r2SCAN run on MnOs3Ti2 (P-3m1) finished: volume per atom = 14.3 Å³ per atom